First-principles data

NaCuS in P63/mmc was studied in DFT (r2SCAN), where its calculated direct gap Eg^dir equals 0.76 eV.

CsMgAs in P4/nmm was studied in hybrid DFT (HSE06), where its calculated direct gap Eg^dir equals 1.90 eV and its calculated band gap with SOC equals 1.72 eV.